Computed values

At the HSE12s+SOC level, ordered SrSe0.8Te0.2(1 0 0) surface [I4/m] (19.9 Å film) shows an ionization energy of 4.87 eV.

According to vdW-DF3-opt2, HfZr2TiSe8 [P3m1] has a theoretical energy gap between occupied and unoccupied states of 0.000 eV.

According to PBEsol, a (1 0 0)-oriented surface of CoPt2Ni intermetallic [I4/mmm] (9.4 Å film) has an E_surf of 2.51 J/m^2.

At the r²SCAN level, the neutral N interstitial (N_{i}) in BaAgGa6 intermetallic [P4/mmm] (32-atom cell, from the pure elements) shows an E_f of 0.26 eV.

At the HSE06 level, a (1 0 0)-oriented surface of barium platinum silicide (BaPt4Si4) [I4/m] (16.9 Å film) (remark: doubtful) shows a N(E) within ~0.2 eV of EF of 0.212 states/eV per atom.

At the MACE-MPA-0 (machine-learned potential) level, CoAg3Zn4 [P4/mmm] shows a softest optical mode frequency at q = 0 (negative if unstable) of 50.47 cm-1.

At the HISS level, a (100) film of ZrAgAl (about 11 Å thick, with Zn for the outermost Ag) shows a theoretical band gap Eg of 0.00 eV.

According to r²SCAN, a neutral Cu-site vacancy (V_{Cu}) in SrMg3Cu intermetallic [P21/m] (60-atom cell) has an average outward relaxation of the first-neighbor shell around the defect of 0.038 Å and a largest host-atom relaxation distance of 0.130 Å.

At the r²SCAN level, a (0 0 1)-oriented surface of magnesium iron fluoride (MgFeF4) [C2/c] (5.3 Å film) shows a net magnetization of 0.67 μB/atom.

According to HSE06, Ir substituting for Pb in tetragonal PbTiO3 [P4mm] (1 in 8) (remark: doubtful) has a theoretical largest spacing between adjacent energy levels near the Fermi level of 1.738 eV.

According to r²SCAN, a neutral As-site vacancy (V_{As}) (4-fold site) in lanthanum cobalt arsenide (LaCoAs2) [I4/mmm] (32-atom cell) has an average outward relaxation of the first-neighbor shell around the defect of -0.310 Å and a largest host-atom relaxation distance of 0.317 Å.

According to HSE06, CsC2N5(0 0 1) surface [C2/c] (6.0 Å film) has a theoretical minimum direct energy gap of 6.070 eV.